First-principles data

We ran r²SCAN+U on Fe<sub>4</sub>O<sub>3</sub>F<sub>5</sub> [Cmcm] and found that its nearest neighbours (Fe–O) is 1.89 Å and its nearest neighbours (Fe–F) is 2.01 Å.